DFT results

## calcite-type GaBO₃
r2SCAN results
calculated Eg (direct): 5.03 eV

## ordered Mg₀.₈Cd₀.₂Se (Cmc2₁)
r2SCAN+rVV10 results
calculated Eg (direct): 2.68 eV